Simulation summary

Task: estimate the HSE06 result for K2PdO2 (space group Immm).
Answer: calculated lowest direct bandgap 3.51 eV

Task: estimate the HSE06 result for Na2HfO3 (space group Immm).
Answer: calculated lowest direct bandgap 5.35 eV, crystallographic density Dx 6.35 g/cm³ and formation energy with respect to competing phases 71 meV/atom

Task: estimate the r2SCAN+U result for Sr2MnSbO6 (space group C2/m).
Answer: calculated lowest direct bandgap 1.20 eV

Q: What does HSE06 give for NiMnS2 (space group P3m1)?
A: The calculated lowest direct bandgap is 1.39 eV.